First-principles data

According to HSE06, with a core hole and no reference, Sr3Sn2O7 [Cmcm] has a mean O 1s binding energy with a core hole in HSE06 of 526.30 eV.

At the HSE06, with a core hole and no reference level, CaSnO₃ [Pnma, orthorhombic] shows a mean O 1s binding energy with a core hole in HSE06 of 526.19 eV.